| formula | symmetry | method | net magnetic moment μ [μB per atom] |
|---|---|---|---|
| tetragonal Cu3CoS4 | #121 | r²SCAN | 0.2 |
| orthorhombic Ba2ZnUSe5 | #36 | r2SCAN+rVV10 | 0.0 |
| orthorhombic HfTi6Nb | #38 | r²SCAN | 0.0 |
| orthorhombic V2NiRh3 | #65 | r²SCAN | 0.2 |
| monoclinic HfFe2P2 | #11 | r²SCAN | 0.0 |
| tetragonal FeCoPd2 | #123 | r²SCAN | 1.5 |
| trigonal SrNpVO6 | #149 | r2SCAN+U | 0.2 |
| monoclinic CrV3O8 | #8 | r2SCAN+U | 0.4 |